Simulation summary

PBEsol+D3(BJ) gives Mg₂Si (magnesium silicide) in Fm3̄m, cubic (biaxial ε_∥ = -1%, (111) plane) a minimum optical phonon frequency ω_min at the Γ point (imaginary modes negative) of 293.0 cm⁻¹.

r²SCAN gives InAl3Ga3P4Sb3 in Cm (+1.5% biaxial strain in the (001) plane) a minimum optical phonon frequency ω_min at the Γ point (imaginary modes negative) of 42.42 cm⁻¹.

GGA-PBEsol gives As1 Au1 Ba1 Ca1 in F4̄3m, cubic a minimum optical phonon frequency ω_min at the Γ point (imaginary modes negative) of 62.09 cm⁻¹ and an extraordinary minus ordinary refractive index of 0.000.

GGA-PBEsol gives Mg3 Mn3 Se4 Te2 in P3m1, trigonal (remark: not the ground state) a minimum optical phonon frequency ω_min at the Γ point (imaginary modes negative) of 20.94 cm⁻¹.

PET-OMat-S (machine-learned potential) gives Ir2 O8 Ta1 V1 in Immm, orthorhombic (biaxial ε_∥ = +0.5%, (001) plane) a minimum optical phonon frequency ω_min at the Γ point (imaginary modes negative) of 105.2 cm⁻¹.

r²SCAN gives ordered Ca₃Mg₀.₅Cd₁.₅Ga in I4mm, tetragonal a minimum optical phonon frequency ω_min at the Γ point (imaginary modes negative) of 47.34 cm⁻¹.

r²SCAN gives Mg1 O3 V1 in Cmcm, orthorhombic (biaxial ε_∥ = +0.8%, (100) plane) a minimum optical phonon frequency ω_min at the Γ point (imaginary modes negative) of 98.73 cm⁻¹.

GGA-PBEsol gives ordered RuCuZn₁.₅Cd₀.₅ in Fmmm, orthorhombic a minimum optical phonon frequency ω_min at the Γ point (imaginary modes negative) of 62.46 cm⁻¹.

GGA-PBEsol gives RbCl2 in I4/mmm a minimum optical phonon frequency ω_min at the Γ point (imaginary modes negative) of 22.69 cm⁻¹, a mean high-frequency relative permittivity of 3.118, a polarization-averaged long-wavelength refractive index of 1.766 and an extraordinary minus ordinary refractive index of 0.705.

GGA-PBEsol gives As1 Cs1 K2 in Fm3̄m, cubic a minimum optical phonon frequency ω_min at the Γ point (imaginary modes negative) of 52.82 cm⁻¹.

HSE predicts that Rh1 Sn2 in I4/mcm, tetragonal (biaxial ε_∥ = +3%, (110) plane) has a minimum optical phonon frequency ω_min at the Γ point (imaginary modes negative) of 82.57 cm⁻¹.

PET-OMat-S (machine-learned potential) gives Cr1 Fe1 Ta2 in Fm3̄m, cubic (biaxial ε_∥ = +1%, (001) plane) a minimum optical phonon frequency ω_min at the Γ point (imaginary modes negative) of 154.4 cm⁻¹.